We ran r2SCAN meta-GGA on ZnSe (space group F-43m, #216) (under [111] uniaxial tensile stress) and found that its distance between the Zn-Se neighbours that the load stretches most (at 0% tensile strain) is 2.454 Å, its distance between the Zn-Se neighbours that the load stretches most (at 1% tensile strain) is 2.466 Å, its distance between the Zn-Se neighbours that the load stretches most (at 2.5% tensile strain) is 2.484 Å, its distance between the Zn-Se neighbours that the load stretches most (at 5% tensile strain) is 2.522 Å, its distance between the Zn-Se neighbours that the load stretches most (at 7.5% tensile strain) is 2.567 Å and its distance between the Zn-Se neighbours that the load stretches most (at 10% tensile strain) is 2.624 Å.